First-principles data

compound & system & functional & remark & result \\
\hline
bare AlN(10-10) & C atom (bonded to H and 2 C, and to Al of the surface; C-C 1.41 to 1.48 Å, C-surface Al 2.14 Å) of adsorbed Pt(MeCp)Me3 (with a ligand detached from its metal), coverage 1.08 per nm² & r²SCAN on r²SCAN+rVV10 geometries & partly dissociated, with a bond stretched by over 18% & ground-state QTAIM charge of C -0.39 e; Q$_{Bader}$ of C (final state, incl. core-hole charge) -1.38 e; increase in the adsorbate's Bader electron population with the core hole (an overestimate of the charge transfer) 0.19 \\
alpha-cristobalite SiO$_{2}$ (101) surface carrying 4.9 × 10¹⁴ single silanols/cm² & band of the Hf-Cl stretch of Cl bonded to Hf (2 modes per cell) at the reacting site after the step O-HfCl3* + tBuOH → O-HfCl2(OtBu)* + HCl (earlier: HfCl4 binds at O-H and loses Cl as HCl), 1.6 nm² per periodic cell & DFT-PBEsol & the product may have lower forms & average length of the stretching bonds 2.345 Å \\